Calculated properties

We ran r2SCAN+rVV10 on a top Hf atom (originally bonded to 4 O and 3 Cl) carrying 2 C2H5 (the surface has 2 Cl fewer) on chlorinated monoclinic HfO2(-111), with 9.2 Cl per nm² (1.31 nm² cell) (remark: includes the strain of a crowded layer) and found that its Bader charge of the Hf atom is 2.37 e, its total Bader charge of the ligands is -0.94 e, its outward displacement of the Hf atom is 2.51 Å, its length of the Hf atom's shortest bond to the surface is 2.10 Å and its number of the Hf atom's remaining bonds to the surface is 4. We ran r2SCAN+rVV10 on a top Hf atom (originally bonded to 6 F) carrying 2 hfac (the surface has 2 F fewer) on amorphous HfF4 (1.39 nm² slab cell) (remark: a state may be metastable; one site of one small amorphous model) and found that its Bader charge of the Hf atom is 2.87 e, its total Bader charge of the ligands is -1.28 e, its outward displacement of the Hf atom is 0.33 Å, its length of the Hf atom's shortest bond to the surface is 2.07 Å and its number of the Hf atom's remaining bonds to the surface is 3.